Computed values

gas-phase dissociative electron attachment e⁻ + Ge(allyl)Cl3 → Ge(allyl)Cl2 + Cl⁻ | B2GP-PLYP-D3(BJ)//ωB97X-D3(BJ) (remark: not checked against measurements) | thermochemical threshold at 0 K 0.44 eV
quartz (SiO2) (space group P3_221), interstitial Fe, net magnetization 3 μB (q = +1), 4 μB (q = 0), metastable geometry for q = +1 | HISS (remark: one vibration describes it poorly; such values missed their lab check) | S_HR in charge state +1, from the geometry of charge state 0 83 | ħΩ (charge +1, +1/0 configuration coordinate) 46 meV | ħΩ (charge 0, +1/0 configuration coordinate) 23 meV | 0 K emission peak width (FWHM) for capture of a VBM hole by the 0 charge state 0.53 eV
Ta(CH3)3 adsorbed on the N-terminated (10-11) surface of ε-TaN | RPBE//rev-vdW-DF2 (remark: the same calculation in rev-vdW-DF2 missed its lab check) | E_form (ref. Ta(s), CH4(g), H2(g)) 1.75 eV
NiCl2/Si2Cl6/H2 thermal ALD process for Ni2Si on Ni-terminated δ-Ni2Si(100) (indexed with b < a < c), doses: 10 Pa for 2 s then 100 Pa for 10 s then 100 Pa for 10 s, with 5 s purges | a mean-field microkinetic model on rev-vdW-DF2 (worse than guessing on published processes) (remark: this model missed its lab check; growth from the precursor alone may be false; unlimited, CVD-like growth from an endless supply of gas, with solid NiCl2 favoured; the amount may depend on the film's assumed reach) | net growth per cycle of nickel at a deposition temperature of 300 °C 33 atoms/nm² | net growth per cycle of silicon at a deposition temperature of 300 °C 16 atoms/nm²
Ru(0001) (clean surface), N atom (in C8H24N4Ta; bonded to 2 C and Ta, and to Ru of the surface; one of 3 alike) of the adsorbed product of the step Ta(NMe2)5 → Ta(NMe2)4* + NMe2*, θ = 0.99 nm⁻² | RPBE ΔSCF on r2SCAN+rVV10 geometries (remark: its lab check passed, but had no case like this; the product may have lower forms) | Fermi-referenced N 1s XPS binding energy calibrated to a single measured peak 399.05 eV
Si0.5Ge0.5(100)-(2×1), with one Cl on each dimer atom, one impact of a neutral 25 eV Ar atom, incident along the normal, on a line that passes 1.58 Å from Cl 1.9 Å above the top and 1.82 Å from Si 2.5 Å below the top, slab at 0 K | r2SCAN molecular dynamics (remark: the total energy wasn't well conserved; one trajectory, not a mean) | max. recoil KE of any Si slab atom 1.40 eV | max. recoil KE of any Ge slab atom 2.26 eV | max. recoil KE of any Cl slab atom 3.88 eV
gas-phase dissociative ionization e⁻ + GaCl2(NEtMe) → GaCl2⁺ + NEtMe + 2 e⁻ | PBE0-D3(BJ)//ωB97X-D3(BJ) (remark: not checked against measurements) | thermochemical threshold at 0 K 11.16 eV
HfO2 (space group P42/nmc), Pd on Hf's site | r²SCAN (remark: this charge state isn't settled) | Pd–O nearest-neighbour bond length for charge +4 1.94 angstrom | Pd off-site displacement, q = +4 0.34 angstrom | Pd–O nearest-neighbour bond length for charge +3 1.94 angstrom | Pd off-site displacement, q = +3 0.29 angstrom | Pd–O nearest-neighbour bond length for charge -1 1.97 angstrom | Pd off-site displacement, q = -1 0.32 angstrom
rutile SnO2 (space group P42/mnm), vacancy on O's site, charge +2, no free-carrier scattering, 1e20 defects/cm³ | r2SCAN + T-matrix and Boltzmann transport (remark: this method missed its lab check on dopants that give free carriers; the defect's scattering is probably a little low; a lower structure may have been missed; this charge state may not be the stable one) | phonon thermal conductivity normal to the c-axis at 300 K 29.1 W/(m·K) | phonon thermal conductivity parallel to the c-axis at T = 300 K 43.6 W/(m·K)
substitutional defect Al_Se in an unsupported 2H-WSe2 sheet one monolayer thick | rev-vdW-DF2 (remark: a lower bound, as the guest's own compounds aren't counted; not checked against measurements) | neutral defect formation energy (W-rich, Al from fcc Al) 2.87 eV | neutral defect formation energy (Se-rich, Al from fcc Al) 3.61 eV
amorphous InGaZnO4 (cooled at 3 K/ps), O atom (bonded to 2 In and 2 Ga; 3.04 Å from the defect) at interstitial H (charge -1; as a hydroxyl; nearest metals Ga at 2.4 Å, Ga at 2.4 Å, In at 2.6 Å, In at 2.7 Å and In at 2.9 Å) | LAK on r2SCAN geometries (remark: such values missed their lab check; a learned potential made the glass; metals trap two of the electrons, and in HSE06 such forms are almost never as stable as charge +1) | oxygen-17 quadrupolar coupling C_Q 2.04 MHz
rutile OsO2, relaxed using the r2SCAN functional | LAK | ballistic conductance per unit area across the (001) plane 0.366 ×10¹⁵ S/m² | ballistic conductance per unit area across the (100) plane 0.436 ×10¹⁵ S/m² | ballistic conductance per unit area across the (110) plane 0.446 ×10¹⁵ S/m² | ballistic conductance per unit area across the (101) plane 0.404 ×10¹⁵ S/m² | ballistic conductance per unit area across the (111) plane 0.412 ×10¹⁵ S/m²
prereaction complex for the ligand exchange InF3(g) + SiH2Cl2(g) → InClF2(g) + SiH2ClF(g), calculated as a singlet | PW6B95-D3(BJ)//ωB97X-D3(BJ) (remark: not checked against measurements) | enthalpy change from the free reactants at 298 K -58.4 kJ/mol
adsorbed CH2CHNH2 on Al/Ni-terminated NiAl(110) | detailed balance with unit sticking on r2SCAN+rVV10//rev-vdW-DF2 (remark: the same calculation in rev-vdW-DF2 missed its lab check on binding energies) | log10 of the rate constant for desorption in s⁻¹ at 200 °C 6.9 | log10 of the rate constant for desorption in s⁻¹ at 300 °C 8.8 | log10 of the rate constant for desorption in s⁻¹ at 400 °C 10.1
Hf0.5Zr0.5O2 (Pca2₁) doped with Ce at 9.38% of the cation sublattice, zero external stress, single Zr15Hf14Ce3O64 SQS cell, lowest-lying free (unconstrained) switching path found, 32-f.u. cell | r²SCAN (remark: not checked against measurements; may be too low; the saddle is unconfirmed) | barrier height for polarization switching 40.5 meV per formula unit
aqueous conversion of [Hf(HPO4)(OH)3(H2O)2]⁻ (distorted octahedral, singlet, ligand bound by 1 phosphoryl O, protonated at phosphoryl O) to [Hf(HPO4)(OH)3(H2O)]⁻ (octahedral, singlet, ligand bound by 2 phosphoryl O, protonated at phosphoryl O), balanced by liquid water; ligand, in any protonation state: phosphate | PBE0-D3(BJ)/SMD//B3LYP-D4 with no outer waters (remark: not checked against measurements) | standard Gibbs free energy change at 25 °C 5.4 kJ/mol